Computed values

optB88-vdW predicts that trigonal AlB7N8 (space group P3m1) ((0001) plane strained biaxially by -1%) has a computed smallest direct gap of 4.497 eV.

HSE03 gives In2Al2N3P (space group Cm) (+1.5% uniaxial strain along [001], other dimensions held) a computed smallest direct gap of 0.301 eV, an energy relative to the unstrained cell of 2.350 meV/atom and a uniaxial stress, positive in tension of 3.375 GPa.

r2SCAN predicts that AlNbO4 (space group P2/c) has a computed smallest direct gap of 3.844 eV.

DSH+SOC predicts that monoclinic Cs3KLi2P2 (space group Pm) has a computed smallest direct gap of 2.107 eV.

PBEsol predicts that tetragonal BaScSiF (space group P4/nmm) has a computed smallest direct gap of 0.502 eV.

HSE06 predicts that BeZn3S2Se2 (space group Cmm2) has a computed smallest direct gap of 3.269 eV.

BLYP gives tetragonal Li2InBS4 (space group I-4) a computed smallest direct gap of 3.011 eV.

DD-PBE0 gives tetragonal InAl2BN4 (space group P-42m) a computed smallest direct gap of 3.395 eV.

r²SCANh gives trigonal CsLaPbF6 (space group P3) a computed smallest direct gap of 6.612 eV.

HSE06 predicts that tetragonal CsSn2F5 (space group I4/mmm) (keeping the CsPb2F5 lattice) has a computed smallest direct gap of 3.939 eV.

GAM gives B2NP (space group Pmc21) (-2.4% biaxial strain in the (100) plane) a computed smallest direct gap of 0.944 eV.

r²SCANh+SOC predicts that orthorhombic Hg2BeSeTe2 (space group Imm2) (at 3 gigapascals) has a computed smallest direct gap of 0.663 eV.